Calculated properties

When gaseous MoCl2(OMe)⁻ (quintet, anion of: dichloro(methoxo)molybdenum) is calculated with ωB97X-D3(BJ), the Hirshfeld charge on the Mo atom is 0.31 e, the Hirshfeld charge on each Cl atom is -0.46 e, the Hirshfeld charge on the methoxo ligand is -0.42 e, the Hirshfeld spin population on the Mo atom is 3.57, the Hirshfeld spin population on each Cl atom is 0.12 and the Hirshfeld spin population on the methoxo ligand is 0.16.
When an isolated pair of neutral Pd and Tl atoms (lowest electronic state found, classical scattering by the repulsive part of the potential, by centre-of-mass energy) is calculated with scalar-relativistic ωB97M-V (remark: not checked against measurements), the momentum-transfer cross section (at 100 eV) is 5.74 Å², the momentum-transfer cross section (at 300 eV) is 3.74 Å², the momentum-transfer cross section (at 1000 eV) is 2.15 Å² and the momentum-transfer cross section (at 3000 eV) is 1.21 Å².
We ran r2SCAN+rVV10 on bis(cyclopentadienyl)ruthenium adsorbed on a full inhibitor layer of bis(dimethylamino)dimethylsilane (bound by SiMe2(NMe2)2 + H* → SiC4H12N* + C2H7N; 2.1 per nm²) on amorphous SiO2 with 4.1 OH per 100 Å² of surface (supercell area of 1.45 nm²) (remark: one patch of a glass that a learned potential made; the slab has a lower form) and found that its shortest distance from the molecule's H to the surface's O is 2.49 Å, its height of the precursor's Ru above the undisturbed layer's top heavy atom is 1.1 Å and its net Bader charge of the adsorbed molecule is 0.00 e.
When Ga on In's site in wurtzite InN (P63mc) (neutral, 1e20 defects/cm³, averaged over directions) is calculated with r2SCAN + T-matrix and Boltzmann transport (remark: this method missed its lab check), the reduction of the lattice thermal conductivity at 300 K is 36 % and the added thermal resistivity at 300 K is 4.7 m K/kW.
We ran r2SCAN + transition-state theory with a kT/h prefactor on Si dangling bond back-bonded to two N and one O near the Si4O5N2/Si(001) interface (4.1 Å into the amorphous Si4O5N2 from interface 1, total charge 0, reaction: Si-H + HF → Si-F + H2) (remark: one path at one site in one model; an end point may not be fully relaxed; more than one step, with one saddle converged; not checked against measurements) and found that its log10 of the zero-point-corrected forward rate per second (at 125 °C) is 1.2 and its log10 of the zero-point-corrected forward rate per second (at 400 °C) is 6.2.
We ran HSE06 ΔSCF on r2SCAN+rVV10 geometries on an O atom (in OH; bonded to H, and to Hf of the surface; accepting an H bond from O) of reacted H2O (split into OH (on Hf) and H (on O)) on clean monoclinic HfO2(-111) slab (surface concentration Γ = 0.76 nm⁻²) (remark: its lab check passed, but had no case like this; other products may be lower) and found that its core-level O 1s binding energy (from the vacuum level of the adsorbate-free surface, calibrated to one measured line) is 536.07 eV and its core-level O 1s binding-energy shift (relative to the substrate's own line) is 0.58 eV.
When an O atom (bonded to 1 In, 1 Ga and 1 Zn; to 1 In, 1 Ga and 2 Zn without the defect; 3.37 Å from the defect) at interstitial H (charge -1; as a hydroxyl; nearest metals Ga at 2.5 Å, In at 2.6 Å, In at 2.9 Å, Ga at 2.9 Å and In at 3.0 Å) in underdense amorphous InGaZnO4 of density 5.24 g/cm³ is calculated with r²SCAN (remark: not checked against measurements; a learned potential made the glass; metals trap two of the electrons, and in HSE06 such forms are almost never as stable as charge +1; includes a lasting rearrangement of the glass; without the cell's charged background, about 0.2 eV higher per unit of positive charge; with the core hole its sign may differ), the initial-state O 1s binding-energy shift (relative to its element's mean in the defect-free film) is -0.55 eV and the initial-state O 1s binding-energy shift (relative to the same atom without the defect) is -0.40 eV.
When an O atom (bonded to 3 Al at 1.75 to 1.93 Å; 1.2 Å from the defect's centre; 3.2 Å into the amorphous Al2O3 from the interface) at an O vacancy (charge +2; 3.1 Å into the amorphous Al2O3 from the interface) in a stack of amorphous ZrO2 on amorphous Al2O3 is calculated with PBEsol ΔSCF on HSE06 geometries (remark: atoms' shifts narrowly missed their lab check; one small model of the interface; includes a wider rearrangement of the stack; atoms move off their sites; the defect has rebonded away from its first site), the core-level O 1s binding-energy shift (relative to the same atom without the defect) is 1.16 eV, the initial-state part of the O 1s shift (relative to the same atom without the defect) is 1.15 eV and the final-state (screening) part of the O 1s shift (relative to the same atom without the defect) is 0.01 eV.